Formula & Space group & System & Functional & Result \\
\hline
CuIn4 & Ccce & (110) surface, 10.9 Å film & PBEsol & average nearest-neighbour interatomic distance 2.656 Å; z$_{max}$ − z$_{min}$ of the slab's atomic positions 9.800 Å; shortest interatomic contact 2.609 Å \\
(10-10)-oriented HfN$_{3}$Zr$_{2}$ surface & #164 & film thickness 5.5 Å & PBEsol & average nearest-neighbour interatomic distance 2.072 Å; z$_{max}$ − z$_{min}$ of the slab's atomic positions 4.226 Å; shortest interatomic contact 2.025 Å \\
Pt3Hg & Pm-3m & (111) surface, 4.6 Å film & r²SCAN & average nearest-neighbour interatomic distance 2.748 Å; z$_{max}$ − z$_{min}$ of the slab's atomic positions 3.266 Å; shortest interatomic contact 2.690 Å \\
δ-gallium selenide & - & isolated sheet, 3 ML & r²SCAN+D3(BJ) & average nearest-neighbour interatomic distance 2.444 Å; vertical height h between the lowest and highest atoms 20.88 Å; average layer-to-layer distance 8.066 Å \\
Fe$_{3}$Sn & - & thin film exposing the (0001) face, ~8 Å thick, outermost Sn replaced by Ga & PBEsol & average nearest-neighbour interatomic distance 2.478 Å; vertical height h between the lowest and highest atoms 6.425 Å; distance from a substituent to the closest unsubstituted atom of the slab 2.669 Å \\
(001)-oriented SeTe surface & #123 & film thickness 9.4 Å & PBEsol & average nearest-neighbour interatomic distance 2.792 Å; z$_{max}$ − z$_{min}$ of the slab's atomic positions 5.860 Å; shortest interatomic contact 2.654 Å \\
delafossite CuInO2 & R-3m & (10-10) surface, 4.8 Å film & PBE & average nearest-neighbour interatomic distance 1.883 Å; z$_{max}$ − z$_{min}$ of the slab's atomic positions 4.210 Å; shortest interatomic contact 1.722 Å \\
Cl$_{6}$CrV & #146 & isolated sheet, 1-layer & rev-vdW-DF2 & average nearest-neighbour interatomic distance 2.348 Å; vertical height h between the lowest and highest atoms 2.691 Å; length of lattice vector a 6.003 Å \\
(11-20)-oriented In$_{4}$Li$_{5}$ surface & #164 & film thickness 7.1 Å & PBEsol & average nearest-neighbour interatomic distance 2.847 Å; z$_{max}$ − z$_{min}$ of the slab's atomic positions 5.226 Å; shortest interatomic contact 2.801 Å \\
GaAlAsBi & R3m & (11-20) surface, 10.8 Å film & PBE & average nearest-neighbour interatomic distance 2.555 Å; z$_{max}$ − z$_{min}$ of the slab's atomic positions 9.620 Å; shortest interatomic contact 2.456 Å \\
In (indium) & #225 & (110) facet, film thickness 10.1 Å & PBE & average nearest-neighbour interatomic distance 3.225 Å; z$_{max}$ − z$_{min}$ of the slab's atomic positions 7.944 Å; shortest interatomic contact 3.225 Å \\
HfBiZn & P4/mmm & (110) surface, 6.8 Å film & PBEsol & average nearest-neighbour interatomic distance 2.758 Å; z$_{max}$ − z$_{min}$ of the slab's atomic positions 6.569 Å; shortest interatomic contact 2.585 Å \\
AuCu4 & R-3m & (10-11) surface, 9.2 Å film & LDA & average nearest-neighbour interatomic distance 2.440 Å; z$_{max}$ − z$_{min}$ of the slab's atomic positions 7.717 Å; shortest interatomic contact 2.377 Å \\
(10-10)-oriented NbW$_{2}$ surface & #164 & film thickness 15.6 Å & PBEsol & average nearest-neighbour interatomic distance 2.668 Å; z$_{max}$ − z$_{min}$ of the slab's atomic positions 13.92 Å; shortest interatomic contact 2.538 Å \\
ScIn2Al3N6 & P31m & (10-10) surface, 4.9 Å film & PBEsol & average nearest-neighbour interatomic distance 1.894 Å; z$_{max}$ − z$_{min}$ of the slab's atomic positions 3.398 Å; shortest interatomic contact 1.803 Å \\
(100)-oriented ordered Zr$_{0.5}$Ti$_{0.5}$Si surface & #31 & film thickness 7.4 Å & PBEsol & average nearest-neighbour interatomic distance 2.491 Å; z$_{max}$ − z$_{min}$ of the slab's atomic positions 5.714 Å; shortest interatomic contact 2.377 Å \\
ordered In$_{0.5}$Ga$_{0.5}$Se & #156 & isolated sheet, 1-layer & PBE+D3(BJ) & average nearest-neighbour interatomic distance 2.573 Å; vertical height h between the lowest and highest atoms 5.133 Å; length of lattice vector a 3.891 Å \\
ReSi$_{4}$V & - & thin film exposing the (100) face, ~8 Å slab cut parallel to {001} of the tetragonal parent structure, with Sn occupying the outermost Si sites & PBEsol & average nearest-neighbour interatomic distance 2.645 Å; vertical height h between the lowest and highest atoms 7.650 Å; distance from a substituent to the closest unsubstituted atom of the slab 2.953 Å \\
(001)-oriented wolframite-type indium niobate surface & - & film thickness 5.2 Å & PBE & average nearest-neighbour interatomic distance 1.915 Å; z$_{max}$ − z$_{min}$ of the slab's atomic positions 4.310 Å; shortest interatomic contact 1.814 Å \\
(001)-oriented FeGe$_{2}$Mn surface & #4 & film thickness 4.7 Å & PBE & average nearest-neighbour interatomic distance 2.397 Å; z$_{max}$ − z$_{min}$ of the slab's atomic positions 3.079 Å; shortest interatomic contact 2.383 Å \\
(10-10)-oriented IrPd$_{3}$ surface & #164 & film thickness 4.7 Å & LDA & average nearest-neighbour interatomic distance 2.580 Å; z$_{max}$ − z$_{min}$ of the slab's atomic positions 2.672 Å; shortest interatomic contact 2.516 Å \\
CeFeSi & P4/nmm & (100) surface, 8.0 Å film & PBEsol & average nearest-neighbour interatomic distance 2.390 Å; z$_{max}$ − z$_{min}$ of the slab's atomic positions 6.241 Å; shortest interatomic contact 2.308 Å \\
L10 CoPt & P4/mmm & (101) surface, 13.1 Å film & PBE & average nearest-neighbour interatomic distance 2.585 Å; z$_{max}$ − z$_{min}$ of the slab's atomic positions 10.93 Å; shortest interatomic contact 2.523 Å \\
B2NP & R3m & (11-20) surface, 8.7 Å film & PBEsol & average nearest-neighbour interatomic distance 1.632 Å; z$_{max}$ − z$_{min}$ of the slab's atomic positions 8.110 Å; shortest interatomic contact 1.483 Å \\
(010)-oriented La$_{2}$O$_{6}$ScY surface & #8 & film thickness 7.5 Å & LDA & average nearest-neighbour interatomic distance 2.101 Å; z$_{max}$ − z$_{min}$ of the slab's atomic positions 6.296 Å; shortest interatomic contact 1.938 Å \\
ordered Ga$_{0.5}$Al$_{0.5}$P$_{0.5}$Sb$_{0.5}$ & - & thin film exposing the (11-20) face, about 8 Å thick, orientation given in the ordered crystal's axes, with nitrogen in place of the outermost antimony & PBE & average nearest-neighbour interatomic distance 2.167 Å; vertical height h between the lowest and highest atoms 5.752 Å; distance from a substituent to the closest unsubstituted atom of the slab 1.835 Å \\
(100)-oriented CRuS surface & #31 & film thickness 4.3 Å & PBE & average nearest-neighbour interatomic distance 1.837 Å; z$_{max}$ − z$_{min}$ of the slab's atomic positions 3.612 Å; shortest interatomic contact 1.736 Å \\
AlBN$_{2}$ & - & thin film exposing the (11-20) face, about 9 Å thick, orientation given in the ordered crystal's axes, with indium in place of the outermost aluminum & PBEsol & average nearest-neighbour interatomic distance 1.615 Å; vertical height h between the lowest and highest atoms 7.885 Å; distance from a substituent to the closest unsubstituted atom of the slab 2.088 Å \\
SiO$_{2}$ (silica) & - & thin film exposing the (0001) face, ~9 Å thick, outermost O replaced by S & PBE & average nearest-neighbour interatomic distance 1.667 Å; vertical height h between the lowest and highest atoms 10.01 Å; distance from a substituent to the closest unsubstituted atom of the slab 1.938 Å \\
Ta$_{2}$O$_{5}$ (tantala) & #65 & (010) facet, film thickness 13.0 Å & LDA & average nearest-neighbour interatomic distance 1.921 Å; z$_{max}$ − z$_{min}$ of the slab's atomic positions 10.94 Å; shortest interatomic contact 1.872 Å \\
(10-10)-oriented C$_{2}$NbSi surface & #186 & film thickness 11.0 Å & LDA & average nearest-neighbour interatomic distance 1.904 Å; z$_{max}$ − z$_{min}$ of the slab's atomic positions 10.55 Å; shortest interatomic contact 1.793 Å \\
PdCrSb2 & P-3m1 & (10-10) surface, 3.5 Å film & PBEsol & average nearest-neighbour interatomic distance 2.646 Å; z$_{max}$ − z$_{min}$ of the slab's atomic positions 2.023 Å; shortest interatomic contact 2.626 Å \\